First-principles data

1. Sc$_{4}$CaSrO$_{8}$ [F-43m]: r2SCAN electron effective mass 0.89 m_e
2. SnSr$_{4}$Te$_{5}$ [I4/mmm], +1.5% [001] uniaxial strain, lateral dimensions fixed: PBEsol energy relative to the unstrained cell 2.106 meV/atom, uniaxial stress, positive in tension 1.238 GPa
3. Ir$_{4}$ZrMg$_{3}$ [P4/mmm]: HSE06 (remark: doubtful: it includes the strain energy of another functional's geometry) formation energy -0.68 eV/atom
4. Al$_{5}$N$_{3}$P$_{2}$ [R3m]: PET-MAD-S 1.6 (machine-learned potential) (remark: without LO-TO splitting) highest zone-center phonon 781 cm-1